Crystal	Case	Method	Average Born effective charge of O perpendicular to the c axis [e]	Average Born effective charge of O, ∥ c [e]
w-AlN:(Mg,O) with Mg substituting 4.17% of cations and O substituting 4.17% of anions	σ = 0, single SQS configuration, Al46Mg2N46O2	r²SCAN+rVV10	-2.19	-2.50
wurtzite Zn0.67Mg0.33O containing 4.17 at.% calcium relative to total cations	σ = 0, single SQS configuration, Zn30Mg16Ca2O48	r²SCAN+rVV10	-1.98	-2.03
Na and Ga co-doped wurtzite ZnO (16.7% and 16.7% of cation sites, respectively)	σ = 0, single SQS configuration, Zn32Na8Ga8O48	r²SCAN+rVV10	-1.99	-2.03
Na and Al co-doped wurtzite ZnO (16.7% and 16.7% of cation sites, respectively)	σ = 0, single SQS configuration, Zn32Na8Al8O48	r²SCAN+rVV10	-1.95	-2.00
wurtzite Zn0.67Mg0.33O:Al with 4.17% cation-site substitution and 2.08% of cation sites vacant for charge compensation	σ = 0, single SQS configuration, Zn29Mg16Al2O48	r²SCAN+rVV10	-1.95	-2.00
wurtzite ZnO with Li on 4.17% of the cation sites and Ga on 4.17% of the cation sites	stress-free, one quasi-random Zn44Li2Ga2O48 cell	r²SCAN+rVV10	-2.06	-2.11
wurtzite Zn0.67Mg0.33O:Hf with 2.08% cation-site substitution and 2.08% of cation sites vacant for charge compensation	σ = 0, single SQS configuration, Zn30Mg16HfO48	r²SCAN+rVV10	-1.97	-2.05
wurtzite Zn0.67Mg0.33O:La with 12.5% cation-site substitution and 6.25% of cation sites vacant for charge compensation	σ = 0, single SQS configuration, Zn23Mg16La6O48	r²SCAN+rVV10	-2.09	-2.14
wurtzite Zn0.67Mg0.33O with Sn on 4.17% of the cation sites and compensating vacancies on 4.17% of the cation sites	stress-free, one quasi-random Zn28Mg16Sn2O48 cell	r²SCAN+rVV10	-1.94	-2.04
Li and Sc co-doped wurtzite ZnO (25% and 25% of cation sites, respectively)	σ = 0, single SQS configuration, Zn24Li12Sc12O48	r²SCAN+rVV10	-2.07	-2.25